{"formula": "tungstenite (tungsten disulfide)", "sg": "P63/mmc", "case": "Ag interstitial defect (Ag_i)", "xc": "r2SCAN+rVV10 with HSE06 band edges", "remark": "a lower state may be missing", "maximum stable charge state, q_max [e]": 1, "minimum stable charge state [e]": 0.00}